First-principles data

With GGA-PBEsol, we obtain for CaGeTe2 (P4/mmm) (remark: doubtful) an average ε∞ of 25.73 and an orientationally averaged refractive index in the long-wavelength limit of 5.073.
With OFR2, we obtain for CaCrRh2 (P4/mmm) (P = 3 GPa) a calculated bandgap of 0.00 eV.
Calculations on TaCo6Ti5 (Cmmm) (P = 20 GPa) with PBEsol+DMFT yield a largest lasting magnetic moment of any d shell in the paramagnetic regime of 0.252 μB, an instantaneous d-shell moment (maximum over sites) of 1.632 μB and a quasiparticle mass renormalisation of 1.339.
With LDA, we obtain for Mg2Al (Pnma) (remark: doubtful: it includes the strain energy of another functional's geometry) a total energy with respect to the C2/c structure of 12.50 meV atom⁻¹.
With PBEsol+DMFT, we obtain for Ti3Ge (Pm-3n) a calculated bandgap of 0.00 eV.
Calculations on TaMoN2 (Pmm2) (Pmm2 ordering, 50% unlike pairs) with LDA yield a density of electronic states g(E) within roughly 0.4 eV on either side of the Fermi level of 0.392 states/eV per atom.
With GGA-PBEsol, we obtain for Ba2TiSnO6 (Fm-3m) (-1.5% biaxial strain in the (001) plane) a calculated bandgap of 3.11 eV.
Calculations on RuCu2Al4 (Cmmm) with HSE yield a compression modulus of 138 GPa.
Calculations on Ba2InBiO6 (Fm-3m) with GGA-PBEsol yield a calculated bandgap of 0.00 eV.
Calculations on Ba4NiNbO8 (Cmmm) with SevenNet-0 (machine-learned potential) yield a compression modulus of 73 GPa.
Calculations on rock-salt ZnO (Fm-3m) (-1.5% uniaxial strain along [111]) with TASK (remark: doubtful) yield a hole effective mass (harmonic mean over directions) of 0.794 m₀. Experiment gives unstrained ZnO (wurtzite, P63mc) a hole mass of 0.59 m_e.
With HSE03, we obtain for La2Rh4FeBi3 (P-4m2) (remark: not the ground state) a calculated bandgap of 0.00 eV.